- Ru(CH$_{2}$CHCHCH$_{2}$)(CO)$_{3}$* → Ru(CO)$_{3}$* + CH$_{2}$CHCHCH$_{2}$* on NH/Ru(0001) (NH precoverage = 7.5 nm⁻²), surface cell area 1.59 nm²: harmonic transition-state theory on optB88-vdW//rev-vdW-DF2 (remark: the same calculation in rev-vdW-DF2 missed its lab check on clean surfaces' barriers; the layer has a lower arrangement that the search missed; no saddle, and the path may rise further; may be too fast, as any rise to the separated fragments isn't counted) log10 of the reaction probability per collision from the gas (300 °C, if the layer doesn't block it) 0.0